Computed values

crystal; space group; theory; calculated spin-orbit-corrected G0W0 minimum direct gap [eV]; calculated Eg,dir − Eg (G0W0+SOC) [eV]
tetragonal LuAsO4; I41/amd, #141; G0W0@r2SCAN (with r2SCAN's spin-orbit coupling added); 7.09; 0.09
CsTlSiSe3; C2/m; G0W0@r2SCAN (with r2SCAN's spin-orbit coupling added); 3.71; 0.30